Task: estimate the r2SCAN meta-GGA result for MoAs2 (C2/m).
Answer: shortest Mo nearest-neighbour distance 2.578 Å and first-shell Mo bond distance (max.) 3.326 Å

Q: What does r2SCAN meta-GGA give for MoN<sub>3</sub>Ti<sub>2</sub>Zr<sub>6</sub> (C2/m)?
A: The shortest Mo nearest-neighbour distance is 2.060 Å and the first-shell Mo bond distance (max.) is 2.060 Å.